Computed values

DFT (r2SCAN) run on Ge4InPd2Y4(001) surface (space group C2/m, #12) finished: surface energy γ = 1.3 J/m^2
r²SCAN+rVV10 run on LiSb2Te4(0001) surface (space group R-3m, #166) finished: WF = 5.1 eV
Meep, on r²SCAN+U with the gap of HSE06 run on Co2F2O3Se (space group Pnma, #62) finished: polarization extinction ratio (PER) of the wire grid at 193 nm = 13.3 dB, optical transmission through the wire-grid polarizer (WGP) at 193 nm = 45 %
r²SCANh run on In2TeO6 (indium tellurate) (space group P321, #150) finished: net magnetization = 0.0 μB/atom
phonons at Γ and the response to a field (r²SCAN+rVV10) run on Ga2SnTe (space group I-42d, #122) finished: static relative permittivity supplied to AMSET = 18.7, effective polar phonon energy = 20 meV
r²SCAN's bands with HSE06's correction to the gap (with spin-orbit coupling) run on sulvanite-type copper vanadium telluride, temperature: 600, carriers: electrons, doping: 19 finished: theoretical E_g (with SOC) = 1.02 eV
DFT (r2SCAN) run on orthorhombic barium metaniobate(112) surface (space group C2221, #20) finished: surface energy γ = 1.0 J/m^2
DFT (r2SCAN) run on B3NbZr (space group Cmcm, #63) finished: modulus of rigidity = 222 GPa, elastic modulus = 516 GPa
DFT (r2SCAN) run on Li2FeSiS4 (space group Pmn21) finished: modulus of rigidity = 20 GPa, elastic modulus = 53 GPa
DFT (r2SCAN) run on As2Ni4Sm(201) surface (space group P42/mnm, #136), nonmagnetic calculation finished: surface energy γ = 1.4 J/m^2
r²SCAN+rVV10 run on Sc4SbTe4 (space group C2/m) finished: principal plasma energy ratio ħω_p,mid/ħω_p,max = 0.95, solar-weighted absorptance of a planar surface = 64 %, visible light transmittance of a film 10 nm thick = 38 %, −ε_1/ε_2 at 633 nm = 0.00, reflectance at 633 nm = 37 %, absolute reflectance anisotropy between polarizations at 633 nm = 4 points
DFT (r2SCAN) run on N5Pr6(10-1) surface (space group C2/m, #12) finished: WF = 2.2 eV